First-principles data

formula; space group; case; functional; remark; energy of formation [eV/atom]; expt.
LuScCu2O2Se2; P4mm; -; SevenNet-0+D3(BJ) (machine-learned potential); -; -1.97; -
HgSc4P4Te; R3m; -; SCAN; doubtful: it includes the strain energy of another functional's geometry; -1.08; -
BiPSe3; P2_1/m; -; GGA-PBEsol; -; -0.13; -
Sc2TiBiO6; R3; -; r²SCAN+rVV10; doubtful: it includes the strain energy of another functional's geometry; -3.06; -
Hf2FePdP2; P-4m2; -; MS1; -; -0.75; -
VSTe; P2/m; -; HSE; doubtful: it includes the strain energy of another functional's geometry; -0.76; -
NbTe2; Pa-3; -; rev-vdW-DF2; -; -0.05; -
HfN; P63/mmc; started as NiAs type; vdW-DF-cx; doubtful: it includes the strain energy of another functional's geometry; -1.63; HfN (B1, Fm-3m): formation enthalpy = -88.2 kcal/mol (298 K)
TiFeGe; P63/mmc; -; SCAN+rVV10; doubtful: it includes the strain energy of another functional's geometry; -0.41; -
Ni3AgCuAl3; Pmm2; -; TM; -; -0.22; -
Sc3Ag3VTe8; R-3m; -; PET-OMat-S (machine-learned potential); -; -0.61; -
Pb2YNbO6; C2/m; -; GGA-PBEsol; -; -2.40; -
Si5Ge4Sn; Imm2; -; SCAN+rVV10; doubtful: it includes the strain energy of another functional's geometry; 0.06; -
Mg2Ru2Ga3; C2/m; -; GGA-PBEsol; -; -0.23; -
Sb6CrP2O16; C2; -; PBE+U; -; -2.04; -
Pb2TeSe6; P-31m; -; DFT-LDA; doubtful: it includes the strain energy of another functional's geometry; -0.09; -